{"compound": "2H-AlN", "system": "N-site vacancy, Q = -2, S = 1/2, point group ~Cs", "method": "HSE06 hybrid DFT", "net spin on all the Al atoms [electrons]": 0.72, "net spin on all the N atoms [electrons]": 0.28}